DFT results

Q: What does r²SCAN+rVV10 give for Bi2In6Rh [P-62m, hexagonal]?
A: The average volume per atom is 25.5 Å^3/atom.

Q: What does DFT (r2SCAN) give for FeTaTi3 [C2/m, monoclinic]?
A: The magnitude of the Fe spin magnetic moment with spin-orbit coupling is 1.23 μ_B.

Task: estimate the DFT (r2SCAN) result for In4Rh2LaCa [Amm2, orthorhombic].
Answer: main component V_zz of the EFG tensor at Ca -3.14 ×10²¹ V/m², EFG asymmetry parameter η at the Ca site 0.92, Ca quadrupolar coupling constant C_Q (absolute value) 3.09 MHz, highest ν_NQR(Ca) 0.602 MHz, main component V_zz of the EFG tensor at La 5.88 ×10²¹ V/m² and EFG asymmetry parameter η at the La site 0.76

Q: What does DFT (r2SCAN) give for IrInBaO6 [P312, trigonal]?
A: The average volume per atom is 16.0 Å^3/atom.